* RuRhAl2 in P4/mmm, neutral Ru vacancy, 32-atom cell, from the pure elements: PET-MAD-S 1.6 (machine-learned potential) defect formation enthalpy ΔH_f 1.63 eV
* iron cobalt boride Fe3CoB4 in Pm, monoclinic: DFT (PBE) near-Fermi-level density of states (DOS, window half-width ≈ 0.4 eV) 0.738 states/eV per atom, spin polarization near E_F -57.46 %, largest local magnetic moment (spin contribution) 1.295 Bohr magnetons
* indium copper oxide In3Cu5O4 in P2, monoclinic, neutral indium self-interstitial, 24-atom cell: DFT (PBE) (remark: doubtful: the average over energy may be far from the value at the Fermi level itself, and can even change the other way) near-Fermi-level density of states (DOS, window half-width ≈ 0.4 eV) 0.205 states/eV per atom
* tin germanide Sn4Ge3 in C2/m, monoclinic, (001) surface plane, 12.3 Å film: r2SCAN meta-GGA work function 4.29 eV